At the Boltzmann equation in PET-MAD, on a structure that the potential relaxed and DFT didn't level, rhombohedral CaLu2Be2As4 (R-3m) (temperature: 300) shows a proportion of lattice thermal conductivity due to interband phonon tunnelling at 300 K (Boltzmann transport, machine-learned interatomic potential) of 0.84 %, a fraction of the scattering of heat-carrying phonons arising from four-phonon (4ph) processes at 300 K in a Boltzmann transport calculation with a machine learning interatomic potential (MLIP) of 8.0 %, a Λ_50 at 300 K (phonon BTE, MLIP) of 40.4 nm, an a-axis lattice thermal conductivity at 300 K (BTE, machine-learned potential) of 11.54 W/m·K, a MLIP-based phonon thermal conductivity in the b direction at 300 K from Boltzmann transport theory of 11.54 W/m·K and a lattice thermal conductivity κ_L in the c direction at 300 K from the phonon BTE with a machine learning interatomic potential of 6.10 W/m·K.
At the Boltzmann equation in PET-MAD, on a structure that the potential relaxed and DFT didn't level, Cu6HfWTe8 (F-43m) (temperature: 300) shows a proportion of lattice thermal conductivity due to interband phonon tunnelling at 300 K (Boltzmann transport, machine-learned interatomic potential) of 1.94 %, a fraction of the scattering of heat-carrying phonons arising from four-phonon (4ph) processes at 300 K in a Boltzmann transport calculation with a machine learning interatomic potential (MLIP) of 8.2 %, a Λ_50 at 300 K (phonon BTE, MLIP) of 94.0 nm, an a-axis lattice thermal conductivity at 300 K (BTE, machine-learned potential) of 4.04 W/m·K, a MLIP-based phonon thermal conductivity in the b direction at 300 K from Boltzmann transport theory of 4.04 W/m·K and a lattice thermal conductivity κ_L in the c direction at 300 K from the phonon BTE with a machine learning interatomic potential of 4.04 W/m·K.
According to Boltzmann equation in PET-MAD, on a structure that the potential relaxed and DFT didn't, ZrO2 (P42/mnm) (temperature: 300) has a proportion of lattice thermal conductivity due to interband phonon tunnelling at 300 K (Boltzmann transport, machine-learned interatomic potential) of 2.20 %, a fraction of the scattering of heat-carrying phonons arising from four-phonon (4ph) processes at 300 K in a Boltzmann transport calculation with a machine learning interatomic potential (MLIP) of 5.7 %, a Λ_50 at 300 K (phonon BTE, MLIP) of 23.5 nm, an a-axis lattice thermal conductivity at 300 K (BTE, machine-learned potential) of 15.27 W/m·K, a MLIP-based phonon thermal conductivity in the b direction at 300 K from Boltzmann transport theory of 15.27 W/m·K and a lattice thermal conductivity κ_L in the c direction at 300 K from the phonon BTE with a machine learning interatomic potential of 21.39 W/m·K. Experimentally, ZrO2 (phase not stated) has a thermal conductivity of 0.0195 W/(cm K) (ceramic, 298 K) and a thermal conductivity of 2 W/(m K) (ceramic, stabilised).
According to Boltzmann equation in PET-MAD, on a structure that the potential relaxed and DFT didn't, AgAuSb2Te2 (Cc) (temperature: 300) has a proportion of lattice thermal conductivity due to interband phonon tunnelling at 300 K (Boltzmann transport, machine-learned interatomic potential) of 7.61 %, a fraction of the scattering of heat-carrying phonons arising from four-phonon (4ph) processes at 300 K in a Boltzmann transport calculation with a machine learning interatomic potential (MLIP) of 15.5 %, a Λ_50 at 300 K (phonon BTE, MLIP) of 20.6 nm, an a-axis lattice thermal conductivity at 300 K (BTE, machine-learned potential) of 1.12 W/m·K, a MLIP-based phonon thermal conductivity in the b direction at 300 K from Boltzmann transport theory of 0.54 W/m·K and a lattice thermal conductivity κ_L in the c direction at 300 K from the phonon BTE with a machine learning interatomic potential of 1.22 W/m·K.
At the Boltzmann equation in PET-OMat, on a structure that the potential relaxed and DFT didn't level, CrBO3 (R-3c) (temperature: 300) shows a proportion of lattice thermal conductivity due to interband phonon tunnelling at 300 K (Boltzmann transport, machine-learned interatomic potential) of 0.90 %, a fraction of the scattering of heat-carrying phonons arising from four-phonon (4ph) processes at 300 K in a Boltzmann transport calculation with a machine learning interatomic potential (MLIP) of 3.5 %, a Λ_50 at 300 K (phonon BTE, MLIP) of 81.0 nm, an a-axis lattice thermal conductivity at 300 K (BTE, machine-learned potential) of 49.57 W/m·K, a MLIP-based phonon thermal conductivity in the b direction at 300 K from Boltzmann transport theory of 49.57 W/m·K and a lattice thermal conductivity κ_L in the c direction at 300 K from the phonon BTE with a machine learning interatomic potential of 48.39 W/m·K.
At the Boltzmann equation in PET-MAD, on a structure that the potential relaxed and DFT didn't level, rhombohedral SrAl2GeO6 (R-3) (temperature: 300) shows a proportion of lattice thermal conductivity due to interband phonon tunnelling at 300 K (Boltzmann transport, machine-learned interatomic potential) of 3.78 %, a fraction of the scattering of heat-carrying phonons arising from four-phonon (4ph) processes at 300 K in a Boltzmann transport calculation with a machine learning interatomic potential (MLIP) of 3.3 %, a Λ_50 at 300 K (phonon BTE, MLIP) of 20.2 nm, an a-axis lattice thermal conductivity at 300 K (BTE, machine-learned potential) of 11.17 W/m·K, a MLIP-based phonon thermal conductivity in the b direction at 300 K from Boltzmann transport theory of 11.17 W/m·K and a lattice thermal conductivity κ_L in the c direction at 300 K from the phonon BTE with a machine learning interatomic potential of 6.87 W/m·K.
At the Boltzmann equation in PET-MAD, on a structure that the potential relaxed and DFT didn't level, trigonal Mg2ZnO3 (P-3m1) (temperature: 300) shows a proportion of lattice thermal conductivity due to interband phonon tunnelling at 300 K (Boltzmann transport, machine-learned interatomic potential) of 4.73 %, a fraction of the scattering of heat-carrying phonons arising from four-phonon (4ph) processes at 300 K in a Boltzmann transport calculation with a machine learning interatomic potential (MLIP) of 7.7 %, a Λ_50 at 300 K (phonon BTE, MLIP) of 10.3 nm, an a-axis lattice thermal conductivity at 300 K (BTE, machine-learned potential) of 13.15 W/m·K, a MLIP-based phonon thermal conductivity in the b direction at 300 K from Boltzmann transport theory of 13.15 W/m·K and a lattice thermal conductivity κ_L in the c direction at 300 K from the phonon BTE with a machine learning interatomic potential of 8.64 W/m·K.
At the Boltzmann equation in PET-MAD, on a structure that the potential relaxed and DFT didn't level, cubic YCu3O3 (Im-3) (temperature: 300) shows a proportion of lattice thermal conductivity due to interband phonon tunnelling at 300 K (Boltzmann transport, machine-learned interatomic potential) of 15.11 %, a fraction of the scattering of heat-carrying phonons arising from four-phonon (4ph) processes at 300 K in a Boltzmann transport calculation with a machine learning interatomic potential (MLIP) of 8.7 %, a Λ_50 at 300 K (phonon BTE, MLIP) of 19.8 nm, an a-axis lattice thermal conductivity at 300 K (BTE, machine-learned potential) of 2.34 W/m·K, a MLIP-based phonon thermal conductivity in the b direction at 300 K from Boltzmann transport theory of 2.34 W/m·K and a lattice thermal conductivity κ_L in the c direction at 300 K from the phonon BTE with a machine learning interatomic potential of 2.34 W/m·K.
According to Boltzmann equation in PET-MAD, on a structure that the potential relaxed and DFT didn't, monoclinic BeZn8As6 (P2_1) (temperature: 300) has a proportion of lattice thermal conductivity due to interband phonon tunnelling at 300 K (Boltzmann transport, machine-learned interatomic potential) of 25.18 %, a fraction of the scattering of heat-carrying phonons arising from four-phonon (4ph) processes at 300 K in a Boltzmann transport calculation with a machine learning interatomic potential (MLIP) of 9.9 %, a Λ_50 at 300 K (phonon BTE, MLIP) of 28.4 nm, an a-axis lattice thermal conductivity at 300 K (BTE, machine-learned potential) of 1.26 W/m·K, a MLIP-based phonon thermal conductivity in the b direction at 300 K from Boltzmann transport theory of 1.44 W/m·K and a lattice thermal conductivity κ_L in the c direction at 300 K from the phonon BTE with a machine learning interatomic potential of 1.30 W/m·K.
According to Boltzmann equation in PET-MAD, on a structure that the potential relaxed and DFT didn't, Rb4Zn6Ga4SnBi8Sb4 (I-42m) (temperature: 300) has a proportion of lattice thermal conductivity due to interband phonon tunnelling at 300 K (Boltzmann transport, machine-learned interatomic potential) of 14.24 %, a fraction of the scattering of heat-carrying phonons arising from four-phonon (4ph) processes at 300 K in a Boltzmann transport calculation with a machine learning interatomic potential (MLIP) of 14.9 %, a Λ_50 at 300 K (phonon BTE, MLIP) of 28.9 nm, an a-axis lattice thermal conductivity at 300 K (BTE, machine-learned potential) of 0.69 W/m·K, a MLIP-based phonon thermal conductivity in the b direction at 300 K from Boltzmann transport theory of 0.69 W/m·K and a lattice thermal conductivity κ_L in the c direction at 300 K from the phonon BTE with a machine learning interatomic potential of 0.83 W/m·K.
At the Boltzmann equation in PET-MAD, on a structure that the potential relaxed and DFT didn't level, hexagonal Zn2Mo3O8 (P6_3mc) (temperature: 300) shows a proportion of lattice thermal conductivity due to interband phonon tunnelling at 300 K (Boltzmann transport, machine-learned interatomic potential) of 3.24 %, a fraction of the scattering of heat-carrying phonons arising from four-phonon (4ph) processes at 300 K in a Boltzmann transport calculation with a machine learning interatomic potential (MLIP) of 4.0 %, a Λ_50 at 300 K (phonon BTE, MLIP) of 53.9 nm, an a-axis lattice thermal conductivity at 300 K (BTE, machine-learned potential) of 10.76 W/m·K, a MLIP-based phonon thermal conductivity in the b direction at 300 K from Boltzmann transport theory of 10.76 W/m·K and a lattice thermal conductivity κ_L in the c direction at 300 K from the phonon BTE with a machine learning interatomic potential of 6.13 W/m·K.
At the Boltzmann equation in PET-MAD, on a structure that the potential relaxed and DFT didn't level, trigonal RbCu3O2 (P-3m1) (temperature: 300) shows a proportion of lattice thermal conductivity due to interband phonon tunnelling at 300 K (Boltzmann transport, machine-learned interatomic potential) of 14.82 %, a fraction of the scattering of heat-carrying phonons arising from four-phonon (4ph) processes at 300 K in a Boltzmann transport calculation with a machine learning interatomic potential (MLIP) of 19.2 %, a Λ_50 at 300 K (phonon BTE, MLIP) of 2.4 nm, an a-axis lattice thermal conductivity at 300 K (BTE, machine-learned potential) of 1.46 W/m·K, a MLIP-based phonon thermal conductivity in the b direction at 300 K from Boltzmann transport theory of 1.46 W/m·K and a lattice thermal conductivity κ_L in the c direction at 300 K from the phonon BTE with a machine learning interatomic potential of 0.54 W/m·K.